| compound | space group | case | method | remark | result |
|---|---|---|---|---|---|
| AlNbTi$_2$ | P4/mmm | on the lattice of Ti2MoAl | DFT (r2SCAN) | - | elastic-constant Debye temperature T$_D$ 434.6 K |
| NbPtSe$_8$Sn$_2$ | P2/m | - | rev-vdW-DF2 | - | formation energy from the elements -0.4 eV atom⁻¹ |
| AsLa$_2$Se | C2/c | - | DFT (LDA) | doubtful: it includes the strain energy of another functional's geometry | formation energy from the elements -1.8 eV atom⁻¹ |
| C$_6$HF$_5$O | Cc | -1% uniaxial strain along [100] | PBEsol0 | - | theoretical E$_g$ (direct) 5.013 eV |
| Co$_4$N$_{12}$P$_6$S | I-43m | - | DFT (LDA) | not the ground state | largest on-site spin moment 2.482 μB |
| CoGe$_4$La$_2$Pt$_3$ | P-4m2 | spins alternating (110) planes | DFT (r2SCAN) | doubtful: it includes the strain energy of another functional's geometry | total energy with respect to the ferromagnetically initialised solution -26.85 meV per Co atom |
| Al4Te3O3 | Cm | - | DFT (r2SCAN) | - | volume 22 Å³/atom |
| Fe2Ga3 | P-3m1 | - | MACE-MPA-0 (machine-learned potential) | - | isotropic shear modulus μ (Hill approximation) 48.81 GPa; Hill Young's modulus E$_H$ 127.2 GPa; elastic tensor component C$_{11}$ 167.0 GPa; elastic tensor component C$_{12}$ 93.12 GPa; elastic tensor component C$_{13}$ 48.85 GPa; elastic tensor component C$_{33}$ 256.8 GPa |
| Bi2SbSe4 | Imma | on the lattice of Bi2SbTe4 | hybrid DFT (HSE06) | - | theoretical energy band gap 0.0 eV |
| CdNi$_3$ | I4/mmm | on the lattice of Ni3Zn | DFT-PBEsol | - | magnetic moment per atom 0.2 μB/atom |
| ordered ScIn$_2$Te$_{1.5}$S$_{2.5}$ | Pm | - | rev-vdW-DF2 | - | DOS near E$_F$ (about ±0.4 eV) 0.332 states/eV per atom |
| AgAl$_2$LiO$_4$ | P-6m2 | - | DFT (r2SCAN) | - | electron effective mass m* 0.65 m₀ |